Ti3MnO8 (space group P63mc) / GGA-PBE / cell parameter a 5.934 Å / lattice constant c 8.832 Å
γ-trisilicon tetranitride (space group Fd-3m) / GGA-PBE / cell parameter a 7.788 Å; vs experiment: a = 7.8 Å (γ, powder, X-ray diffraction)
TiMo (space group Cmme) / DFT-LDA / cell parameter a 3.089 Å / cell parameter along the b axis 4.541 Å / lattice constant c 8.764 Å / theoretical density 7.771 g/cm3 / mean nearest-neighbour (NN) spacing 2.623 Å / shortest nearest-neighbor distance 2.623 Å
Ga4Te2SeS (space group P3m1), Sn_Ga (site 4 of 4), doped with 25% tin / PBE+D3(BJ) / cell parameter a 3.844 Å / lattice constant c 16.52 Å / mean distance between the dopant and its 4 nearest neighbours 2.907 Å / lattice volume change on a per-atom basis 0.049 %
Bi2In2As3Br3, two-dimensional structure / rVV10 / cell parameter a 4.179 Å / cell parameter along the b axis 7.008 Å / out-of-plane distance between the outermost atoms 7.650 Å
ScCu3In2O6 (space group C2/m) / GGA-PBEsol / cell parameter a 5.680 Å / cell parameter along the b axis 9.840 Å / lattice constant c 6.022 Å
CdZnSe2 (space group P3m1) / r²SCAN / cell parameter a 4.155 Å / lattice constant c 6.885 Å
O3-NaRhO2, Mg_Na, biaxial ε_∥ = -3% on (0001), 14.3% Mg / GGA-PBEsol / cell parameter a 3.028 Å / lattice constant c 15.54 Å / mean distance between the dopant and its 6 nearest neighbours 2.176 Å / lattice volume change on a per-atom basis -1.532 %
InAl2AsSb2 (space group I-4m2) / DFT-LDA / cell parameter a 4.304 Å / lattice constant c 18.16 Å
SnTiS4 (space group P-3m1), As_S (next to 3 Ti), doped with 25% arsenic / r2SCAN+D3(BJ) / cell parameter a 3.574 Å / lattice constant c 11.36 Å / mean distance between the dopant and its 3 nearest neighbours 2.607 Å / lattice volume change on a per-atom basis -0.657 %
GaAlSbBi (space group Cm) / GGA-PBE / cell parameter a 7.750 Å / cell parameter along the b axis 4.474 Å / lattice constant c 7.759 Å / theoretical density 5.595 g/cm3 / mean nearest-neighbour (NN) spacing 2.722 Å / average bond length from Bi to its 4 closest atoms 2.763 Å
CoAl3 (space group P4/mmm), Mn_Co, site fraction 1/8 / r²SCAN / cell parameter a 2.733 Å / lattice constant c 7.465 Å / mean distance between the dopant and its 12 nearest neighbours 2.592 Å / lattice volume change on a per-atom basis 1.106 %
SnSSe (space group P3m1), Cl_Se (site 2 of 3), site fraction 1/12 / r2SCAN+D3(BJ) / cell parameter a 3.745 Å / lattice constant c 18.30 Å / mean distance between the dopant and its 3 nearest neighbours 2.764 Å / lattice volume change on a per-atom basis 0.032 %
ordered Cd0.25Zn0.75O (space group P3m1) / GGA-PBEsol / cell parameter a 3.299 Å / lattice constant c 10.90 Å
Si6GeC5 (space group P31m), Bi_Si (site 2 of 3), doped with 5.56% bismuth / r²SCAN / cell parameter a 5.620 Å / lattice constant c 5.367 Å / mean distance between the dopant and its 4 nearest neighbours 2.313 Å / lattice volume change on a per-atom basis 4.057 %
ordered Ge0.5Si2.5N4 (space group I-4), Sb_Si (site 2 of 2), site fraction 1/10 / GGA-PBE / cell parameter a 6.636 Å / lattice constant c 6.761 Å / mean distance between the dopant and its 4 nearest neighbours 2.115 Å / lattice volume change on a per-atom basis 4.843 %